Calculated properties

SnTiO4 (P2/c), 1 + 1 superlattice | r²SCANh | calculated E_gap: 4.1 eV
AlScTe2 (P-6m2), 2 + 2 superlattice | DFT (PBEsol) | volume: 25 Å^3/atom
Eu2Ca2As2O (I4/mmm), 1 + 1 superlattice | PBEsol+SOC | density of states within about 0.4 eV of the Fermi energy: 1.575 states/eV per atom | maximum site-projected spin moment: 6.563 Bohr magnetons | maximum absolute site-resolved orbital moment m_orb: 0.278 Bohr magnetons
GaAlAg2S4 (P2221), 2 + 2 superlattice | EV93 | hole effective mass (harmonic mean over directions): 0.914 mₑ
ZnSnO3, sheet, two layers, turned 180°, O over a deeper O | HSE12s (remark: doubtful) | ionization potential: 6.5 eV
SnZn2GeAs4 (Pc), 2 + 2 superlattice | DFT (r2SCAN) (remark: doubtful: a label or description may not fit the structure that was computed) | ΔEf: -0.2 eV atom⁻¹
CsCl-type HgNd | HISS | calculated E_gap: 0.0 eV
Mg4HgCdS2Te3Se (Cm), 1 + 1 superlattice | HSEsol (remark: doubtful: the cells may differ in a second way, such as a distortion that only some of them made, so their differences needn't come from the stated change) | calculated E_gap: 1.4 eV
AgCuO3 (P2), 2 + 2 superlattice | DFT (r2SCAN) | volume: 11 Å^3/atom
RhCoZr4 (P4/mmm), 1 + 1 superlattice | DFT (LDA) | density of states within about 0.4 eV of the Fermi energy: 1.069 states/eV per atom | maximum site-projected spin moment: 0.000 Bohr magnetons | spin polarization around the Fermi energy: -1.68 %
Zn2SeS (P4/nmm), 4 + 4 superlattice | PET-OMAD-S (machine-learned potential) | volume: 17 Å^3/atom
Sr4CaCdN2Bi2 (P4/mmm), 2 + 2 superlattice | TASK | calculated E_gap: 0.2 eV
Sr6SnSiO2 (P4/mmm), 2 + 2 superlattice | DFT (r2SCAN) | volume: 26 Å^3/atom
GaAu3Te2Se2 (Fmm2), 1 + 1 superlattice | OFR2 | density of states within about 0.4 eV of the Fermi energy: 0.478 states/eV per atom
ZrNbMo2SiGe (P21), 2 + 2 superlattice | HISS | volume: 16 Å^3/atom
GaAlFe6 (Pmmn), 2 + 2 superlattice | r²SCAN+SOC | magnetic moment: 1.8 μB per atom